First-principles data

Task: estimate the PBEsol result for ordered Sn₀.₅Ge₀.₂₅Si₀.₂₅ (P3m1).
Answer: volume 28.1 Å³ per atom

Q: What does PBEsol give for Ba-site Cs in Ba₂Ag₂PBi (P6̄m2) (12.5% Cs doping)?
A: The density of states within about 0.4 eV of the Fermi level is 0.108 states/eV per atom.